Formula	Space group	System	Method	Remark	CBM depth below vacuum [eV]
monoclinic Ba₂O₈Zr₃(110) surface	C2/m	slab thickness = 11.5 Å	HSEsol	-	1.0
β-Be₃N₂(10-10) surface	-	slab thickness = 7.4 Å	BLYP	-	2.0
rhombohedral S₂Ti	R3m	sheet, 2-layer	rev-vdW-DF2	doubtful	6.2
monoclinic CdMgSe₂(010) surface	Cm	slab thickness = 4.3 Å	HISS+SOC	-	3.3
LiAuH2	R-3m	(11-20) surface, 14.1 Å film	mTASK	-	2.8
orthorhombic S₃SeSnZr	Pmn2₁	sheet, 1-layer slab	r2SCAN+D3(BJ)	doubtful	6.2
monoclinic Bi₂CaO₄(001) surface	C2/m	slab thickness = 12.2 Å	r2SCAN+rVV10	-	3.4
BaF₆Ni	-	(11-20) film, around 11 Å in thickness	optB88-vdW	-	7.3
Sr2CdO3	Immm	(100) surface, 10.6 Å film	r²SCAN	-	2.6
orthorhombic MgPb₂SSe₂(100) surface	Imm2	slab thickness = 10.2 Å	r2SCAN+SOC	-	4.1
tetragonal AlBaFSi(100) surface	P4/nmm	slab thickness = 4.2 Å	HISS	-	2.8
LiCN4H2O	-	Si substituting for C in a sheet, 1 in 4	r2SCAN+D4	doubtful	1.9
La3AuS6	P-1	(110) surface, 10.7 Å film	HSE	doubtful: the cells may differ in a second way, such as a distortion that only some of them made, so their differences needn't come from the stated change	4.3
monoclinic CdMg₂Te₃(010) surface	Cc	slab thickness = 6.8 Å	DFT-LDA	-	3.8
GeInS₃	-	sheet	HSE	-	4.3
monoclinic IrPS₃Se	C2/m	sheet, 2-layer	TASK	-	3.9